B3LYP gives B4 zinc oxide a calculated minimum direct band gap of 2.894 eV. As measured, it has a band gap of 3.3 eV (adamantine, 300 K).
r²SCAN+D3(BJ) gives rock-salt cesium chloride in Fm-3m a calculated minimum direct band gap of 5.586 eV. Experimentally, CsCl (Pm-3m) has a band gap of 8.2 eV.
GW (G0W0 from PBE) gives hexagonal La2O3 in P-3m1 a calculated minimum direct band gap of 5.306 eV. When La2O3 (C-form, Ia-3) is measured, the optical gap is 5.6 eV (film, onset of strong absorption, UV absorption edge).
r²SCAN+D3(BJ) predicts that wurtzite magnesium oxide in P6$_3$mc has a calculated minimum direct band gap of 4.253 eV. As measured, MgO (Fm-3m) has a band gap of 7.8 eV (direct).